## A-type lanthanum sesquioxide, nitrogen incorporated on the oxygen sublattice adjacent to a vacant lanthanum site, charge +1, spin 1/2, on the O site with 4 La at a mean 2.39 Å, about C1 symmetry, nucleus: La with 7 O at 2.30 to 2.78 Å, 3.73 Å from the atom with the most spin
HSE results
remark: the isotropic part lacks core polarization
smallest-magnitude principal value of the ¹³⁹La hyperfine tensor: 16.4 MHz
middle eigenvalue of the ¹³⁹La hyperfine interaction tensor (ordered by absolute value): 16.8 MHz
principal ¹³⁹La hyperfine coupling of largest magnitude: 23.9 MHz